Computed values

Task: estimate the ωB97M-V/SMD//B3LYP-D4 result for the first transition state in the aqueous oxidation of the Si-H bond of Si(SiH3)(OH)2-H (a cluster model of silicon) by H2O2 with HF (3 further explicit waters, etchant at 1 mol/L, its parts already together, multistep oxidation; at this point: Si-O forms and 2 H transfers).
Answer: Si(central)–H(leaving) Wiberg index 0.86, central Si atomic charge (IAO) 1.21 e, IAO charge q(H) of the leaving atom -0.22 e and Wiberg index of the developing Si···O bond 0.46

Q: What does ωB97M-V/SMD//B3LYP-D4 give for the second transition state in the aqueous cleavage of the Si-H bond of SiH(SiH3)2-H (a cluster model of silicon) by HF (4 further explicit waters, etchant at 1 mol/L, associative path; at this point: Si-H breaks and 2 H transfers)?
A: The Si(central)–H(leaving) Wiberg index is 0.42, the central Si atomic charge (IAO) is 0.55 e and the IAO charge q(H) of the leaving atom is -0.29 e.